Calculated properties

compound, symmetry, case, functional, remark, mean outward shift of the defect site's first shell of neighbours [Å], largest shift of a host atom [Å]
tetragonal Nb₂MoRu, "P4/mmm, #123", "neutral Ru on the Mo site (Ru_Mo), 32-atom cell", r2SCAN, -, 0.009, 0.025
tetragonal Co₄NiSi₅, "P4/m, #83", "neutral missing Co atom (v_Co), 30-atom cell", r2SCAN, doubtful: the cell may not be fully relaxed, -0.059, 0.412
tetragonal Pd₁₄InSb, "P4/mmm, #123", "neutral missing Pd atom (v_Pd) (site 1 of 5), 32-atom cell", r2SCAN, -, -0.040, 0.069
Ta2Mo3, R-3m, "neutral Mo vacancy (next to 4 Mo and 4 Ta), 35-atom cell", r2SCAN, -, -0.040, 0.067
NiCu6Zn, P4/mmm, "neutral Ni vacancy, 32-atom cell", r2SCAN, -, -0.015, 0.016
monoclinic Sn₂Ge₃Si₇, "Pm, #6", "neutral missing Ge atom (v_Ge) (site 3 of 3), 24-atom cell", r2SCAN, -, -0.435, 1.485
trigonal CaH₂O₂, "P-3m1, #164", "neutral missing O atom (v_O), 45-atom cell", r2SCAN+D3(BJ), -, -0.941, 0.941
triclinic ordered Sn₀.₄₃₇₅Si₀.₀₆₂₅Ge₀.₅, "P1, #1", "neutral Si on the Sn site (Si_Sn) (site 1 of 7), 32-atom cell", r2SCAN, -, -0.157, 0.189
triclinic MgGe₂I₆, "P-1, #2", "neutral missing Mg atom (v_Mg), 36-atom cell", r2SCAN+rVV10, -, 0.070, 0.206
cubic Co₂PtTe₄, "Fd-3m, #227", "neutral Pt on the Co site (Pt_Co), 28-atom cell", r2SCAN, -, 0.114, 0.135
tetragonal La₂MnPt₉, "P4/mmm, #123", "neutral missing Pt atom (v_Pt) (site 2 of 4), 24-atom cell", PBEsol, -, -0.019, 0.156
orthorhombic V₃Pt₄Ni, "Pmmm, #47", "neutral vanadium on the Ni site, 32-atom cell", r2SCAN, -, 0.003, 0.046
La3Ga3Al, P-1, "neutral La vacancy (next to 7 Ga and 4 La), 28-atom cell", r2SCAN, -, -0.079, 0.924
cubic Sc₂IrAg, "Fm-3m, #225", "neutral missing Ag atom (v_Ag), 32-atom cell", r2SCAN, -, -0.096, 0.096
monoclinic ordered TaW₀.₅Mo₀.₅N₂, "P2/m, #10", "neutral missing Mo atom (v_Mo), 32-atom cell", r2SCAN, -, 0.022, 0.123
rhombohedral ordered Sn₀.₅Ge₀.₅Se₀.₅Te₀.₅, "R3m, #160", "neutral Te on the Sn site (Te_Sn), 28-atom cell", r2SCAN, -, 0.242, 0.243